Formula	System	Method	Remark	top-interface CBO shift from the stoichiometric-interface value [eV]
a shorted capacitor of polar (Pca21) Hf0.5Zr0.5O2 (001) between Mo(110) electrodes	8 cation planes thick, ordered alloy, bcc Mo strained to fit the film, abrupt single-domain model, polarization counted from cubic fluorite, with 1/6 O added for each outermost cation at its top interface, polarized toward the top interface	TASK on r2SCAN+rVV10 geometries	not checked against measurements	0.13
short-circuited SrRuO3/PbTiO3/SrRuO3 (001) capacitor with a tetragonal P4mm film and SrO-terminated electrodes	17 cation planes thick, ending in TiO2, cubic perovskite SrRuO3 strained to fit the film, abrupt single-domain model, with Hf in place of all the outermost cations at its top interface, polarized away from the top interface	r2SCAN+rVV10	not checked against measurements; sensitive to spin; carriers spilled into the film in r2SCAN+rVV10, so barriers and fields reflect a pinned band edge, not the interface; sensitive to spin in the reference capacitor; carriers spilled into the film in r2SCAN+rVV10, so barriers and fields reflect a pinned band edge, not the interface in the reference capacitor	-0.44
(0001)-oriented wurtzite Al0.67Sc0.33N between shorted (111)-oriented aluminum electrodes	8 cation planes thick, ordered alloy with zigzag chains of the rarer cation, fcc Al strained to fit the film, abrupt single-domain model, with 1/3 N added for each outermost cation at its top interface, polarized toward the top interface	RPBE on r2SCAN+rVV10 geometries	not checked against measurements; an electrode reconstructed; an electrode reconstructed in the reference capacitor	-0.25
short-circuited Ru(0001)/Pca2_1-Hf0.5Zr0.5O2(111)/Ru(0001) heterostructure	6 cation planes thick, ordered alloy, hcp Ru strained to fit the film, abrupt single-domain model, polarization counted from cubic fluorite, with Y in place of all the outermost cations and 1/2 O removed for each outermost cation at its top interface, polarized toward the top interface	RPBE on r2SCAN+rVV10 geometries	not checked against measurements	0.05
short-circuited Pt/PbTiO3/Pt heterostructure (tetragonal P4mm film, all layers (001)-oriented)	17 cation planes thick, ending in TiO2, fcc Pt strained to fit the film, abrupt single-domain model, with Nb in place of all the outermost cations at its top interface, polarized toward the top interface	LDA on r2SCAN+rVV10 geometries	not checked against measurements	0.37
Pca2_1 Hf0.5Zr0.5O2(001) ferroelectric capacitor with Si-terminated CoSi2(001) electrodes under short-circuit boundary conditions	8 cation planes thick, ordered alloy, fluorite-type CoSi2 strained to fit the film, abrupt single-domain model, polarization counted from cubic fluorite, with 1 O removed for each outermost cation at its top interface, polarized toward the top interface	TASK on r2SCAN+rVV10 geometries	not checked against measurements; the electrode is strained by up to 5.1%	-1.42
shorted FeCAP made of (001)-oriented Pca21 Hf0.5Zr0.5O2 and (111)-oriented, titanium-terminated TiN electrodes	8 cation planes thick, ordered alloy, rock-salt TiN strained to fit the film, abrupt single-domain model, polarization counted from cubic fluorite, with 1 O removed for each outermost cation at its top interface, polarized away from the top interface	r2SCAN+rVV10	not checked against measurements; the film became distorted at an interface; the reference film became distorted at an interface	0.24
wurtzite-type Al0.67Sc0.33N(0001) capacitor with Ti-terminated TiN(111) electrodes at zero bias	8 cation planes thick, ordered alloy with zigzag chains of the rarer cation, rock-salt TiN strained to fit the film, abrupt single-domain model, with 2/3 N added for each outermost cation at its top interface, polarized away from the top interface	RPBE on r2SCAN+rVV10 geometries	not checked against measurements; the electrode is strained by up to 5.6%; an electrode reconstructed	1.07